Simulation summary

OFR2 run on Cs2TaBrI5 in I4mm, Se substituting for Br, 1 in 4 (remark: doubtful: it includes the strain energy of another functional's geometry) finished: substitution energy = 0.3 eV